| Crystal | Space group | Theory | r2SCAN-calculated adhesion work W_adh at the interface with MgO(001) [J/m^2] | Interfacial excess energy per unit area in contact with MgO(001) at the r²SCAN level [J/m^2] | W_adh/(2γ_film) on MgO(001) calculated with r²SCAN |
|---|---|---|---|---|---|
| Fe2Ni3 | C2/m | r2SCAN | 0.70 | 2.54 | 0.16 |
| Mg5In3 | Fmmm | r2SCAN | 0.28 | 1.35 | 0.26 |